Calculations on tetragonal PbSnSSe (P4/mmm) with DFT (PBE) yield a formation energy of -0.5 eV/atom.